DFT-r2SCAN gives UCoSb2 (P4/nmm) a ρ of 10.11 g cm⁻³, a signed distance to the hull of all other phases (positive above) of -9 meV per atom, a cohesion energy of 4.27 eV per atom and a density of states at the Fermi level of 0.58 per eV per atom.
DFT-r2SCAN gives zircon-type scandium arsenate (I4_1/amd) a ρ of 4.41 g cm⁻³, a signed distance to the hull of all other phases (positive above) of -117 meV per atom and a cohesion energy of 5.51 eV per atom.
DFT-r2SCAN predicts that Y2B2Cl (P-6m2) has a ρ of 4.97 g cm⁻³, a signed distance to the hull of all other phases (positive above) of 45 meV per atom, a cohesion energy of 5.48 eV per atom and a density of states at the Fermi level of 0.28 per eV per atom.
DFT-r2SCAN gives Ba2CdAs2 (Ibam) a ρ of 5.42 g cm⁻³, a signed distance to the hull of all other phases (positive above) of 37 meV per atom and a cohesion energy of 3.30 eV per atom.
DFT-r2SCAN predicts that CsCl-type HfOs has a ρ of 17.99 g cm⁻³, a signed distance to the hull of all other phases (positive above) of -245 meV per atom, a cohesion energy of 8.03 eV per atom and a density of states at the Fermi level of 0.13 per eV per atom.
DFT-PBE predicts that PtAl (Cmcm) has a ρ of 12.18 g cm⁻³, a signed distance to the hull of all other phases (positive above) of 206 meV per atom, a cohesion energy of 5.31 eV per atom and a density of states at the Fermi level of 0.33 per eV per atom. Experimentally, PtAl (P213) has a density of 12.8 g/cm³ (X-ray).
DFT-r2SCAN predicts that KLaSnH (Cmcm) has a ρ of 4.16 g cm⁻³, a signed distance to the hull of all other phases (positive above) of 103 meV per atom, a cohesion energy of 3.11 eV per atom and a density of states at the Fermi level of 0.38 per eV per atom.
r2SCAN+rVV10 predicts that orthorhombic potassium cadmium fluoride (Pnma) has a ρ of 4.35 g cm⁻³, a signed distance to the hull of all other phases (positive above) of -16 meV per atom and a cohesion energy of 3.72 eV per atom.
DFT-PBE gives Ir2BeB2 (I4/mmm) a ρ of 13.69 g cm⁻³, a signed distance to the hull of all other phases (positive above) of -121 meV per atom, a cohesion energy of 6.61 eV per atom and a density of states at the Fermi level of 0.16 per eV per atom.
r2SCAN+rVV10 predicts that Ba5Al4Si4H6 (R3m) has a ρ of 3.82 g cm⁻³, a signed distance to the hull of all other phases (positive above) of 12 meV per atom and a cohesion energy of 3.69 eV per atom.
DFT-r2SCAN gives Sc2PdSi (Pmmn) a ρ of 5.01 g cm⁻³, a signed distance to the hull of all other phases (positive above) of 33 meV per atom, a cohesion energy of 5.07 eV per atom and a density of states at the Fermi level of 0.46 per eV per atom.
DFT (LDA) gives ThOsIrAsP (P4/nmm) a ρ of 14.10 g cm⁻³ and a density of states at the Fermi level of 0.52 per eV per atom.